HfPdMn (space group #107); hybrid DFT (HSE06); computed band gap 0.00 eV
Ru3GaC (space group Pm-3m); MACE-MPA-0 (machine-learned potential); B_0 311 GPa
Y₃ScO₆ (space group #148), +3% uniaxial strain parallel to [0001]; hybrid DFT (HSE06); volume per atom 14.2 A^3/atom
BeSnPSb (space group Cc); hybrid DFT (HSE06); computed lowest direct band-gap energy E_dir 0.890 eV
C3H12GaN (space group R3m), at 8 GPa; HSEsol; computed band gap 6.33 eV
Sc4AsS4 (space group I4/m); MACE-MPA-0 (machine-learned potential); ΔH_f -1.77 eV atom⁻¹
YAgPb (space group #194); hybrid DFT (HSE06); min. optical phonon freq. at Γ (imag. as negative) -86.67 cm-1
TiCo (space group #221), -3.6% axial strain along [111] at fixed cross-section; vdW-DF (remark: doubtful); magnetic moment per atom 0.34 μB/atom
ScPt₅Sb (space group #123); MACE-MPA-0 (machine-learned potential); min. optical phonon freq. at Γ (imag. as negative) 76.13 cm-1
TaNbNiAl (space group #216), cell parameters taken from TaMoNiAl; hybrid DFT (HSE06); computed band gap 0.00 eV
MnGeF₄ (space group #15); HLE16; magnetic moment per atom 0.83 μB/atom
Ta4Mo3 (space group C2/m), -0.5% biaxial strain in the (001) plane; SOGGA11; density of states N(E) averaged over approximately E_F ± 0.2 eV 0.684 states/eV per atom; strain-induced change in total energy 1.103 meV per atom; average of the two in-plane principal stresses (tension taken as positive) -1.751 GPa
Mo₂In₂C (space group #194), +1% (0001) biaxial strain; DFT (PBEsol); volume per atom 16.5 A^3/atom
CdGa3 (space group Cmmm), +2% uniaxial strain along [010]; hybrid DFT (HSE06); computed band gap 0.00 eV
C₂₆H₁₆O₂ (space group #14), at 1 GPa; r2SCAN+D3(BJ); average electron effective mass 1.20 mₑ
ordered Ti₁.₅Hf₁.₅C₂ (space group #156), cell parameters taken from Ti₃V₃C₄; hybrid DFT (HSE06); computed band gap 0.00 eV